compound	space group	case	theory	remark	result
ScHfIr2	I4/mmm	(100) surface, 4.4 Å film	r2SCAN	-	surface formation energy 1.85 J/m2
Hf₂TiNbSi₈	Pm, monoclinic	-	HSEsol	-	density of electronic states g(E) within roughly 0.4 eV on either side of the Fermi level 0.270 states/eV per atom
Sr5InGe2	Fmmm	Pb substituting for In, 1 in 4	OFR2	-	density of electronic states g(E) within roughly 0.4 eV on either side of the Fermi level 0.704 states/eV per atom
AgGaP₂Se₆	P3̄1c, trigonal	point defect Ge(Ga), 1 out of 4	SevenNet-l3i5+D3(BJ) (machine-learned potential)	-	ΔE_sub 0.81 eV
LaRhPdP2	P4/nmm	(100) surface, 6.3 Å film	r2SCAN	-	surface formation energy 1.26 J/m2
SrAl₂As₂	P6₃/mmc, hexagonal	(112̄0) surface plane, t_film = 8.0 Å	LDA	doubtful: it includes the strain energy of another functional's geometry	surface formation energy 0.87 J/m2
Hf₂S	P3̄m1, trigonal	(112̄0) surface plane, t_film = 6.8 Å	PBEsol	-	density of electronic states g(E) within roughly 0.2 eV on either side of the Fermi level 0.803 states/eV per atom
Sr₂YCu₃O₆	-	(101) slab, approximately 11 Å thick, indexed in the unit cell of the ordered structure	HSE06	doubtful	electron work function 3.74 eV
RbTlS	C2/m, monoclinic	neutral point defect Tl(S), 36-atom simulation cell	r2SCAN	-	net spin magnetization integrated over the cell 1 μ_B; maximum local spin moment 0.184 μ_B
CaSO	Imm2	-	PBEsol	doubtful: the cell and its end members may not have kept one structure	energy relative to the composition-weighted average of CaO₂ and CaS₂ in their Immm forms -83.03 meV/atom
In₇GaTe₂Se₆	Pm, monoclinic	neutral point defect V(Se) (site 3 of 6), 32-atom simulation cell	rVV10	-	theoretical highest occupied to lowest unoccupied eigenvalue gap 0.176 eV
AgCu₉	Cmmm, orthorhombic	neutral point defect V(Cu) (site 3 of 5), 50-atom simulation cell	r2SCAN	-	density of electronic states g(E) within roughly 0.4 eV on either side of the Fermi level 0.273 states/eV per atom
La6CO5	C2/m	neutral O vacancy (site 1 of 3), 36-atom cell, from the pure elements	MACE-MPA-0 (machine-learned potential)	-	formation enthalpy 6.47 eV
La₃AgAl₃Ge₂	P6̄2m, hexagonal	-	r2SCAN	-	V/N 23.4 Å³ per atom
B2 PdAl	Pm-3m	-	HISS	-	density of electronic states g(E) within roughly 0.4 eV on either side of the Fermi level 0.244 states/eV per atom
LaScO3	R-3	-	MACE-MPA-0 (machine-learned potential)	-	enthalpy of formation -3.58 eV/atom